First-principles data

We ran r²SCAN+rVV10 on C₁₀H₂₀Cl₂N₄Pd [P2₁/c] and found that its energy spacing of the two uppermost valence bands is 0.00 eV.
When AlCl₃ (aluminum chloride) [R-3] is calculated with r²SCAN+rVV10, the energy spacing of the two uppermost valence bands is 0.00 eV.
When Cu₂ZnSiTe₂Se₂ [Fmm2] is calculated with DFT-r2SCAN, the energy spacing of the two uppermost valence bands is 0.14 eV.
We ran DFT-r2SCAN on ZnInGaS₄ (zinc indium gallium sulfide) [I-4] and found that its energy spacing of the two uppermost valence bands is 0.00 eV.
When Bi₂CuScSe₅ (bismuth copper scandium selenide) [Cmc2₁] is calculated with r²SCAN+rVV10, the energy spacing of the two uppermost valence bands is 0.06 eV.
We ran r²SCAN+rVV10 on C₂₅H₂₈O₄ [P1] and found that its energy spacing of the two uppermost valence bands is 0.07 eV.
When SrLaAsSe [R3m] is calculated with r²SCAN+rVV10, the energy spacing of the two uppermost valence bands is 0.00 eV.
We ran DFT-r2SCAN on Na₃BiCd₂O₆ (sodium bismuth cadmium oxide) [C2/m] and found that its energy spacing of the two uppermost valence bands is 0.00 eV.
We ran DFT-r2SCAN on CeZnAsN [R-3m] and found that its energy spacing of the two uppermost valence bands is 0.00 eV.
When Y6O5F8 [P21/c] is calculated with DFT-r2SCAN, the energy spacing of the two uppermost valence bands is 0.00 eV.
When C₁₆H₁₀BrFO [P-1] is calculated with r²SCAN+rVV10, the energy spacing of the two uppermost valence bands is 0.14 eV.
When AgInHfTe3 [P21/m] is calculated with r²SCAN+rVV10, the energy spacing of the two uppermost valence bands is 0.33 eV.